Computed values

At the PBEsol level, rock-salt NbC (Fm$\bar{3}$m) (at 3 GPa) shows a unit-cell edge length a of 4.434 Å, a crystallographic density D$_x$ of 7.995 g/cc, a ⟨d$_{NN}$⟩ of 2.217 Å, a shortest Nb–X distance (X in the first shell) of 2.217 Å, a distance from niobium to the furthest atom in its first coordination sphere of 2.217 Å and a volume strain ε$_V$ of -0.909 %. Measurements on NbC (cubic, Fm-3m) at ambient pressure find a density of 7.82 g/cm³ (298 K). Measurements on NbC (γ, fcc (rock-salt), Fm-3m) at ambient pressure find a = 4.461 Å.
At the MACE-MPA-0 (machine-learned potential) level, InB2AlN4 (P3m1) (remark: without LO-TO splitting) shows a highest-frequency Γ mode without LO–TO splitting of 1091 cm-1.
At the LDA level, SnCdO$_2$ (P4mm) shows a m$_e$* of 0.36 m₀.
According to RPBE, L21 Ni$_2$ZnGe has a lowest q = 0 optical phonon frequency ν$_{opt}$ (minus sign if imaginary) of 160.1 cm-1.
At the MACE-MPA-0 (machine-learned potential) level, Ga$_3$N$_2$P (P3m1) shows an atomic volume of 14 Å³/atom.
According to PBEsol, Na$_2$CaOF$_2$ (P4/mmm) ((001) in-plane biaxial strain of +1%, no out-of-plane cell relaxation) has a static dielectric constant of 6.
According to SevenNet-0 (machine-learned potential), Pd$_2$CoNi (P$\bar{6}$m2) (remark: without LO-TO splitting) has a highest-frequency Γ mode without LO–TO splitting of 256 cm-1.
At the PET-OMat-S (machine-learned potential) level, Pb$_2$Hg$_3$S$_5$ (I$\bar{4}$m2) ((001) in-plane biaxial strain of -2%) shows an atomic volume of 30 Å³/atom.